the bcc Mo(110) / 7 atomic planes of Ta-terminated WC-type TaN(0001) / bcc Mo(110) junction (listed from the bottom up, matched at 15:14:15 surface cells, strained by up to 0.9%, close-packed rows parallel) was studied in RPBE (remark: the same calculation in r2SCAN missed its lab check; an idealized interface), where its work of adhesion (between the TaN and the upper Mo) equals 5.07 J/m².
Within rev-vdW-DF2, adsorbed CH₃I on Mo(110) (remark: this method missed its lab check on binding energies) is found to have a harmonic free energy of adsorption at 10 Pa (200 °C) of -0.18 eV, a harmonic free energy of adsorption at 10 Pa (300 °C) of 0.05 eV and a harmonic free energy of adsorption at 10 Pa (400 °C) of 0.27 eV.